Simulation summary

monoclinic ZrO2 (P21/c), F on O's site next to N on O's site, charge -1, spin 1/2, on the O site with 4 Zr at a mean 2.21 Å and the O site with 3 Zr at a mean 2.09 Å, about C1 symmetry, nucleus: Zr with 7 O at 2.08 to 2.26 Å, 3.24 Å from the atom with the most spin
functional: HSE
site spin magnetisation (Voronoi-cell integration): 0.178 electrons
site-projected net spin of s character (PAW sphere): 0.014 electrons
p-orbital spin population in the atom's PAW sphere: 0.001 electrons
integrated d spin density inside the atomic PAW sphere: 0.124 electrons
f-projected spin magnetization within the atom's PAW sphere: 0.001 electrons

hexagonal La2O3 (P-3m1), Y on La's site next to a vacancy of O, charge +1, spin 1/2, on the O site with 6 La at a mean 2.73 Å, about Cs symmetry, nucleus: La with 7 O at 2.35 to 2.75 Å, 3.82 Å from the atom with the most spin
functional: r2SCAN on HSE06 geometries
site spin magnetisation (Voronoi-cell integration): 0.001 electrons

diamond-cubic Ge (Fd-3m), N on Ge's site next to Si on Ge's site, at the measured lattice, charge 0, spin 1/2, about Cs symmetry, nucleus: Ge with 4 Ge at 2.44 to 2.45 Å, 2.44 Å from the atom with the most spin
functional: HSE
site spin magnetisation (Voronoi-cell integration): 0.042 electrons
site-projected net spin of s character (PAW sphere): 0.001 electrons
p-orbital spin population in the atom's PAW sphere: 0.011 electrons
integrated d spin density inside the atomic PAW sphere: 0.004 electrons

4H-SiC (#186), Ti on the Si site adjacent to a C self-interstitial, 4H polytype, charge +1, spin 1/2, on the quasi-cubic site of Si, about Cs symmetry, nucleus: Si with 4 C at 1.78 to 1.86 Å, 2.79 Å from the atom with the most spin
functional: HSE
remark: this charge is never the stable one
site spin magnetisation (Voronoi-cell integration): 0.045 electrons
site-projected net spin of s character (PAW sphere): 0.007 electrons
p-orbital spin population in the atom's PAW sphere: 0.032 electrons
integrated d spin density inside the atomic PAW sphere: 0.006 electrons